{"formula": "Ga(CH3)3 on the clean Ni (111) face", "case": "coverage 1.20 per nm², reacted: split into GaCH3 (on Ni) and 2 × CH3 (on Ni), 2 Ga-C bonds opened", "xc": "rev-vdW-DF2", "shortest bond from adsorbate Ga to surface Ni [Å]": 2.35}